DFT results

1. TiN(111) with NH adsorbed at 100% of the lattice positions that the next N atoms would occupy, Cl atom (in AlCl2; bonded to Al; accepting an H bond from N; one of 2 alike) of the adsorbed product of the step N-H* + AlCl3 → N-AlCl2* + HCl, surface concentration Γ = 1.08 nm⁻²: r²SCAN+rVV10 (remark: an idealized termination; the product may have lower forms) Cl–Al bond length 2.18 angstrom, H-bond distance as acceptor, measured to the H on the donor N 2.17 angstrom, z − z(top heavy atom of the adsorbate-free surface) 2.8 angstrom